Computed values

r²SCAN predicts that rhombohedral barium bismuthate in R-3 (+2.25% biaxial strain in the (11-20) plane) (remark: doubtful: the cells may differ in a second way, such as a distortion that only some of them made, so their differences needn't come from the stated change) has a strain normal to the (11-20) plane of -2.613 %.